Simulation summary

formula & case & functional & remark & result & lab value \\
\hline
orthorhombic ZrGe$_{2}$(010) on top of hexagonal GaN(11-20) & - & r²SCAN+rVV10 with HSE06 band edges & this method failed a lab check: a barrier's change between two metals on one substrate & electron injection barrier 0.51 eV; hole injection barrier 2.69 eV & - \\
α-Ga(100) on top of orthorhombic GeSe(100) & - & r²SCAN+rVV10 with HSE06 band edges & this method failed a lab check: a barrier's change between two metals on one substrate & electron injection barrier 0.76 eV; hole injection barrier 0.57 eV & - \\
TiSi in contact with Si(100), with interfacial Sn & - & r²SCAN with HSE06 band edges & this method failed its lab check & electron injection barrier 0.46 eV; hole injection barrier 0.66 eV & - \\
ScB$_{12}$ in contact with InAs(100) & - & r²SCAN with HSE06 band edges & this method failed its lab check & electron injection barrier -0.71 eV; hole injection barrier 0.96 eV & - \\
polar orthorhombic hafnia-structured ZrO$_{2}$(100)–CuAu(101) interface & - & r²SCAN+rVV10 with HSE06 band edges & - & electron injection barrier 1.47 eV & - \\
VZn$_{3}$ in contact with GaN(10-10) & - & r²SCAN with HSE06 band edges & this method failed its lab check & electron injection barrier 1.27 eV; hole injection barrier 1.88 eV & - \\
Au(001) on CaWO4(001) (scheelite structure) & - & r²SCAN+rVV10 with HSE06 band edges & - & electron injection barrier 1.79 eV & - \\
Pm-3m TaIr3(100) on Cm B4C(010) & - & r²SCAN+rVV10 with HSE06 band edges & this method failed a lab check: a barrier's change between two metals on one substrate & electron injection barrier 2.06 eV; hole injection barrier 1.72 eV & - \\
Fm-3m ScS(100) on C2/m Al2O3(100) & - & r²SCAN+rVV10 with HSE06 band edges & this method failed a lab check: a barrier's change between two metals on one substrate & electron injection barrier 1.30 eV; hole injection barrier 5.34 eV & - \\
TiN(001) on ZrO2(−111) (baddeleyite structure) & - & r²SCAN+rVV10 with HSE06 band edges & - & electron injection barrier 1.00 eV & TiN on ZrO2: Schottky barrier for electrons = 2 eV (film, in ZrO2/SrO/ZrO2 capacitor stack, approximate, internal photoemission) \\
ScGa$_{2}$ in contact with CdS(000-1) & - & r²SCAN with HSE06 band edges & this method failed its lab check & electron injection barrier 0.37 eV; hole injection barrier 1.80 eV & - \\
C in place of Si at the interface of CoSi2(110) on Si(110) & 1.59×10¹⁴ per cm² & r²SCAN & another sort of site lies lower; a lone dopant may differ; an idealized interface; this method failed its lab check & Φ$_{Bn}$ 0.35 eV; φ$_{B}$,p 0.43 eV & - \\
orthorhombic PtGe$_{2}$(110) on top of ferroelectric orthorhombic ZrO$_{2}$(110) & - & r²SCAN+rVV10 with HSE06 band edges & this method failed a lab check: a barrier's change between two metals on one substrate & electron injection barrier 1.64 eV; hole injection barrier 3.86 eV & - \\
hexagonal C(0001) on top of rosiaite-type PbSb$_{2}$O$_{6}$(11-20) & - & r²SCAN+rVV10 with HSE06 band edges & this method failed a lab check: a barrier's change between two metals on one substrate & electron injection barrier 0.39 eV; hole injection barrier 2.82 eV & - \\
NbC(100)/1L-PtSe$_{2}$ contact & - & r²SCAN+rVV10 with HSE06 band edges & this method failed a lab check: a barrier's change between two contacts, against spectra & electron injection barrier 0.549 eV; hole injection barrier 1.193 eV & - \\
Nb$_{3}$Ge in contact with β-Ga$_{2}$O$_{3}$(001) & - & r²SCAN with HSE06 band edges & this method failed its lab check & electron injection barrier 0.07 eV; hole injection barrier 4.12 eV & - \\
P-421c Pd4Se(100) on R-3m Ba3V2O8(01-12) & - & r²SCAN+rVV10 with HSE06 band edges & this method failed a lab check: a barrier's change between two metals on one substrate & electron injection barrier 1.98 eV; hole injection barrier 3.36 eV & - \\
Pb in contact with diamond(111) & - & r²SCAN with HSE06 band edges & this method failed its lab check & electron injection barrier 4.13 eV; hole injection barrier 1.17 eV & Pb on C (diamond): Schottky barrier for holes = 0.8 eV ((001) face, hydrogen-terminated surface, I-V) \\
YH2 on Si(111) & - & r²SCAN with HSE06 band edges & this method failed its lab check & electron injection barrier 0.23 eV; hole injection barrier 0.89 eV & - \\
Pb in contact with AlN(0001) & - & r²SCAN with HSE06 band edges & this method failed its lab check & electron injection barrier 1.95 eV; hole injection barrier 3.65 eV & - \\
Ti$_{2}$CCl$_{2}$/1L-HfS$_{2}$ contact & - & r²SCAN+rVV10 with HSE06 band edges & this method failed a lab check: a barrier's change between two contacts, against spectra & electron injection barrier 0.253 eV; hole injection barrier 1.80 eV & - \\
bcc Cr(100) on top of cubic AlP(110) & - & r²SCAN+rVV10 with HSE06 band edges & this method failed a lab check: a barrier's change between two metals on one substrate & electron injection barrier 0.78 eV; hole injection barrier 1.48 eV & - \\
W in place of Ti at the interface of C54-TiSi2(111) on Si(001) & 1.12×10¹⁴ per cm² & HSE06 & an idealized interface; the same calculation in r2SCAN failed its lab check & Φ$_{Bn}$ 0.46 eV; φ$_{B}$,p 0.69 eV & - \\
cubic LaNi$_{2}$(110) on top of cubic InAs(110) & - & r²SCAN+rVV10 with HSE06 band edges & this method failed a lab check: a barrier's change between two metals on one substrate & electron injection barrier -0.20 eV; hole injection barrier 0.49 eV & - \\